Computed values

## Ge2ZrSnO6 (P4/mmm, #123)
DFT-PBEsol results
formation enthalpy: -1.62 eV per atom

## Fe4AlSi3 (iron aluminum silicide) (P4/mmm, #123)
DFT-r2SCAN results
atomic volume: 10.4 Å^3/atom